DFT results

Calculations on an ultrathin sheet of TiPS₃ in R3̄ (layer count 1) with optB86b-vdW (remark: doubtful) yield a magnetization M of 0.1 Bohr magnetons per atom.

Calculations on a neutral Te vacancy defect (VTe) (site 4 of 5) in Sb₄SeTe₅ in P1 (supercell of 30 atoms) with PBE+D3(BJ) yield an average displacement of first-nearest-neighbor atoms away from the defect site of -0.162 Å and a maximum atomic displacement in the host lattice of 0.509 Å.

Calculations on a neutral Mn vacancy defect (VMn) in rhodochrosite (MnCO₃) in R3̄c (supercell of 40 atoms) with LDA+U yield a calculated widest band gap in the vicinity of the Fermi level of 2.487 eV and a calculated HOMO-LUMO energy gap ΔE_HL of 0.000 eV.

Calculations on RbF in Fm-3m with DFT-LDA yield a calculated E_g of 5.7 eV. Measurements on it find a band gap of 10.4 eV.

Calculations on the (112̄0) facet of AuPdSn₂ in P3̄m1 (slab thickness = 6.3 Å) with GGA-PBE yield an average DOS within approximately ±0.2 eV of the Fermi level of 0.455 states/eV per atom.

Calculations on a neutral Sb vacancy defect (VSb) (site 5 of 6) in Ga₅AlSb₆ in P3m1 (vs. pure elements, 36 atoms/cell) with GGA-PBEsol yield an E_f of 2.8 eV.

With rev-vdW-DF2, we obtain for FeOCl in Pmmn (remark: not the ground state) an average DOS within approximately ±0.2 eV of the Fermi level of 1.065 states/eV per atom, a spin polarization around the Fermi energy of -45.45 % and a highest spin moment of any atom of 3.322 Bohr magnetons.

Calculations on the (100) facet of WAs₂ in C2/m (slab thickness = 16.0 Å) with r²SCAN yield a vacuum work function of 4.7 eV.

With r²SCAN, we obtain for a neutral P vacancy defect (VP) in chalcopyrite ZnGeP₂ in I4̄2d (vs. pure elements, 32 atoms/cell) an E_f of 2.3 eV.

With GGA-PBE, we obtain for the (112̄0) facet of Ti₂CN in R3̄m (slab thickness = 4.5 Å) a calculated E_g of 0.0 eV.

Calculations on the (100) facet of PtPdSi in C2/m (slab thickness = 6.5 Å) with r²SCAN yield an average DOS within approximately ±0.2 eV of the Fermi level of 0.250 states/eV per atom.

Calculations on In₇AlN₈ in Cm with r²SCAN yield a cell parameter a of 11.27 Å, a lattice constant b of 6.975 Å and a c-axis length of 8.253 Å.

Calculations on Zn4Sn2SiGeN8 in P1 with r²SCAN yield a density of 6.099 g cm⁻³, a ⟨d_NN⟩ of 1.894 Å, a cell parameter a of 5.297 Å, a lattice constant b of 5.604 Å, a c-axis length of 6.529 Å and a Ge–neighbour distance averaged over the 4 closest atoms of 1.862 Å.

Calculations on Ga₄AlAsPSb₃ in P1 with PET-MAD-S 1.6+D3(BJ) (machine-learned potential) yield a formation energy per atom of -0.3 eV atom⁻¹.

With GGA-PBEsol, we obtain for the (0001) surface of α-Al2O3 in R-3c (8.7 Å film) a γ_surf of 1.8 J m⁻². When Al2O3 (R-3c) is measured, the mean surface energy is 1 J/m² (from equilibrium with liquid nickel, sessile drop).

With optB88-vdW, we obtain for a slab model of the (111) surface of CoSi₂ (ca. 9 Å thick, outermost silicon exchanged for iron) a vacuum work function of 3.7 eV.

Calculations on the (0001) facet of corundum-type In₂S₃ (slab thickness = 8.8 Å) with DFT-LDA yield an electron affinity of 5.3 eV.

With GGA-PBEsol, we obtain for MnFe₂NiB₂ in Fmm2 a cell parameter a of 4.176 Å, a lattice constant b of 7.078 Å and a c-axis length of 7.056 Å.

Calculations on Ce₃HfO₈ in Pm3̄m with GGA-PBE yield a density of 7.806 g cm⁻³, a ⟨d_NN⟩ of 2.274 Å, a cell parameter a of 5.367 Å, a Ce–neighbour distance averaged over the 8 closest atoms of 2.350 Å and a Hf–neighbour distance averaged over the 8 closest atoms of 2.249 Å.

Calculations on the (110) facet of AlN in F4̄3m (slab thickness = 4.6 Å) with r²SCAN yield an electron affinity of 3.3 eV. Experiment gives AlN (phase not stated) an electron affinity of 1.9 eV (clean surface, approximate).

With GGA-PBEsol, we obtain for the (001) surface of CoPd in C2/m (8.7 Å film) a γ_surf of 2.2 J m⁻².

Calculations on Ge₃C in P3m1 with GGA-PBE yield an average DOS within approximately ±0.4 eV of the Fermi level of 0.203 states/eV per atom.

Calculations on the (112̄0) facet of wurtzite InSb (slab thickness = 9.4 Å) with DFT-LDA yield an IP of 4.9 eV. As measured, InSb (F-43m) has an ionisation energy of 4.77 eV (photothreshold).

Calculations on the (110) facet of PtAgCuZn in Pmm2 (slab thickness = 6.7 Å) with r²SCAN+D3(BJ)-ATM+SOC (remark: doubtful: the k-mesh, or the interpolation on it, may be too coarse) yield a vacuum work function of 4.8 eV.

With PET-MAD-S 1.6 (machine-learned potential), we obtain for GaAlB2N4 in P3m1 a bulk elastic modulus of 263 GPa.

With PET-OMAD-S (machine-learned potential), we obtain for a neutral Se vacancy defect (VSe) (next to 3 Ge) in GeSb₂Se₄ in R3m (vs. pure elements, 28 atoms/cell) (remark: doubtful: it includes the strain energy of another functional's geometry) an E_f of 1.6 eV.

Calculations on W₂MoSi₆ in Fmmm with GGA-PBE yield a cell parameter a of 4.558 Å, a lattice constant b of 7.866 Å and a c-axis length of 13.68 Å.

With PET-OMat-S+D3(BJ) (machine-learned potential), we obtain for BiSbTe₃ in P2/m an alloy formation enthalpy from the R3̄m parent compounds Bi₂Te₃ and Sb₂Te₃ of 1.011 meV/atom.

Calculations on a neutral Al vacancy defect (VAl) in Ga₂AlSb₃ in P3m1 (supercell of 24 atoms) with GGA-PBE yield an average displacement of first-nearest-neighbor atoms away from the defect site of -0.274 Å and a maximum atomic displacement in the host lattice of 0.357 Å.

Calculations on In₂GaSc₃N₆ in P31m with GGA-PBE yield a density of 4.964 g cm⁻³, a ⟨d_NN⟩ of 2.066 Å, a cell parameter a of 6.073 Å, a c-axis length of 5.429 Å and a Sc–neighbour distance averaged over the 4 closest atoms of 2.106 Å.

With GGA-PBE, we obtain for the (112̄0) facet of ZnLa₂P₂Te in P6̄m2 (slab thickness = 9.2 Å) a calculated E_g of 1.1 eV.

With DFT-LDA, we obtain for a slab model of the (100) surface of HfWNi₄ (~8 Å thick ({001} of the parent tetragonal lattice)) an average DOS within approximately ±0.2 eV of the Fermi level of 0.906 states/eV per atom.